PBE0@PBE run on wurtzite MgTe finished: calculated smallest direct gap = 3.967 eV [experimental value: band gap = 3.49 eV (β, wurtzite, direct)]
GGA-PBEsol run on cubic ReO₃ (space group Pm3̄m), +1% (110) biaxial strain finished: calculated band gap = 0.00 eV [experimental value: unstrained ReO3 (Pm-3m): band gap = 0 eV (metallic, no gap)]
PBE+D3(BJ) run on InGaS₂ (space group R3m), +2% (0001) biaxial strain finished: calculated smallest direct gap = 0.575 eV
revPBE run on K₂AgVS₄ (space group Fddd) finished: hole mass (harmonic mean over directions) = 1.476 m_e
r²SCAN run on PbAl₂HfO₆ (space group P4/mmm) finished: volume = 10.1 Å³ per atom
PET-OMat-S (machine-learned potential) run on Ir₂Pd (space group I4/mmm), -1.6% (001) biaxial strain finished: volume = 14.5 Å³ per atom
GGA-PBEsol run on S (space group P3₁21) finished: elastic constant C33 = 120.1 GPa, elastic constant C44 = 7.30 GPa, Poisson's ratio (Hill average) = 0.256 [experimental value: S (amorphous, glassy): Poisson's ratio = 0.379 (273 K)]
LDA run on Sn₃Ge₅Se₇Te (space group Pm) finished: lowest optical phonon at the zone centre (negative if imaginary) = 28.15 cm⁻¹
r²SCAN run on Ga₃AlAs₃Sb (space group Cm), -0.8% axial strain in the [001] direction finished: calculated smallest direct gap = 0.856 eV
GGA-PBE run on Bi2ScAlO6 (space group P4/mmm) finished: mean electron mass = 0.17 electron masses
PET-OMAD-S (machine-learned potential) run on Pb₄GeSe₃Te₂ (space group Cm) (remark: without LO-TO splitting) finished: top optical phonon = 169 cm⁻¹
GGA-PBEsol run on Hg₃Bi (space group Fm3̄m) finished: calculated band gap = 0.00 eV
GGA-PBEsol run on TaOS (space group Cmmm), pressure: 8 GPa finished: density of states within about 0.2 eV of the Fermi level = 0.480 states/eV per atom
GFN1-xTB (tight binding) run on NbW₂MoSe₈ (space group Pmm2), +3% axial strain in the [001] direction finished: density of states within about 0.4 eV of the Fermi level = 0.302 states/eV per atom, energy relative to the unstrained cell = 6.939 meV/atom, uniaxial stress, positive in tension = 3.791 GPa
rev-vdW-DF2 run on Si₂O₃H₂ (space group R3̄), -1.2% axial strain in the [0001] direction finished: energy relative to the unstrained cell = 0.125 meV/atom, uniaxial stress, positive in tension = -0.129 GPa
LDA run on β-Nb₂N finished: volume = 13.0 Å³ per atom
GGA-PBE run on HfTiSe₄ (space group Pm) finished: calculated band gap = 0.33 eV
GGA-PBE run on WPtTe₄, nanosheet finished: work function = 4.17 eV
optB88-vdW run on rock-salt ScBi finished: bulk modulus = 62 GPa
GGA-PBE run on PbVCSn (space group Pmm2) finished: energy of formation = 0.60 eV per atom
LDA run on InAl₃B₂N₆ (space group P3m1) finished: calculated band gap = 1.12 eV
GGA-PBE run on CaHgCl4, sheet finished: mean distance to the nearest neighbour = 2.740 Å, height between the outermost atoms = 2.878 Å, lattice constant a = 4.077 Å, lattice constant b = 6.991 Å, mean distance from the Hg site to its 6 nearest neighbours = 2.737 Å
HSE run on PbTi₂GeO₆ (space group P4mm) finished: calculated band gap = 2.49 eV
GGA-PBEsol run on 6H-SiC finished: density = 3.216 g/cm³, mean distance to the nearest neighbour = 1.886 Å, lattice constant a = 3.081 Å, lattice constant c = 15.12 Å, shortest distance from Si to another atom = 1.885 Å [experimental value: density = 3.21 g/cm³ (6H, calculated from cell, X-ray), a = 3.07 Å (6H, 300 K)]